Simulation summary

Crystal & Space group & Method & Result & lab value \\
\hline
Hf$_{3}$TiTa$_{4}$Si$_{9}$P$_{3}$S$_{4}$ & P4mm & r2SCAN & density 7.85 g/cm³; energy above competing phases 50 meV/atom; cohesive energy 5.87 eV/atom; states at Fermi level 0.19 per eV per atom & - \\
B$_{4}$As$_{3}$S$_{4}$ & P$\bar{3}$ & r2SCAN+rVV10 & density 3.33 g/cm³; energy above competing phases 16 meV/atom; cohesive energy 4.58 eV/atom & - \\
LaAsS & P21/m & r2SCAN+rVV10 & density 5.68 g/cm³; energy above competing phases -102 meV/atom; cohesive energy 5.38 eV/atom & - \\
Ta$_{35}$AgTe$_{5}$Se$_{5}$ & P4 & r2SCAN+rVV10 & density 13.75 g/cm³; energy above competing phases 122 meV/atom; cohesive energy 7.12 eV/atom; states at Fermi level 0.77 per eV per atom & - \\
Tl3CaCdTa3O14 & R-3m & r2SCAN+rVV10 & density 8.84 g/cm³; cohesive energy 5.69 eV/atom & - \\
MnCoRhSb & P4/nmm & r2SCAN & density 9.68 g/cm³; energy above competing phases 45 meV/atom; cohesive energy 4.32 eV/atom; states at Fermi level 0.20 per eV per atom & - \\
α-titanium & P6$_{3}$/mmc & r2SCAN & density 4.59 g/cm³; cohesive energy 4.67 eV/atom; states at Fermi level 0.811 per eV per atom & density 4.51 g/cm³ (hex), cohesive energy 469.9 kJ/mol, or 4.87 eV per atom \\
LiSn$_{2}$Te$_{3}$ & P4/mmm & r2SCAN+rVV10 & density 5.98 g/cm³; energy above competing phases 48 meV/atom; cohesive energy 3.12 eV/atom; states at Fermi level 0.46 per eV per atom & - \\
Ti$_{6}$CN$_{3}$ & P2$_{1}$/m & r2SCAN & density 5.09 g/cm³; energy above competing phases 108 meV/atom; cohesive energy 6.40 eV/atom; states at Fermi level 0.40 per eV per atom & - \\
Cu$_{8}$Cd$_{3}$AlSn$_{3}$MoSe$_{12}$S$_{4}$ & Pm & r2SCAN & density 5.40 g/cm³; cohesive energy 3.43 eV/atom & - \\
Ca$_{2}$Pd$_{6}$Si & R$\bar{3}$m & r2SCAN & density 7.89 g/cm³; cohesive energy 4.49 eV/atom; states at Fermi level 0.205 per eV per atom & - \\
Hf$_{9}$N$_{8}$Te$_{8}$ & R$\bar{3}$m & r2SCAN & density 9.19 g/cm³; energy above competing phases 53 meV/atom; cohesive energy 5.93 eV/atom; states at Fermi level 0.19 per eV per atom & - \\
CdCl2 & R-3m & r2SCAN+rVV10 & density 4.11 g/cm³; energy above competing phases -123 meV/atom; cohesive energy 2.75 eV/atom & density 4.05 g/cm³ (given as relative density), cohesive energy 2.57 eV per atom (heats of formation) \\
Cs$_{2}$KB$_{6}$O$_{10}$Br & Cm & r2SCAN & density 3.58 g/cm³; energy above competing phases 26 meV/atom; cohesive energy 5.97 eV/atom & - \\
Cs$_{8}$TlPb$_{8}$Br$_{23}$ & Cm & r2SCAN+rVV10 & density 4.98 g/cm³; energy above competing phases 70 meV/atom; cohesive energy 3.07 eV/atom & - \\
Rh2Ir2Si3As & P21/c & r2SCAN & density 10.77 g/cm³; cohesive energy 5.98 eV/atom; states at Fermi level 0.19 per eV per atom & - \\